{"formula": "B1 rubidium chloride", "xc": "PW91", "mean electron mass [electron masses]": 0.43, "observed": "electron mass = 1.04 m_e (rock salt, polaron mass)"}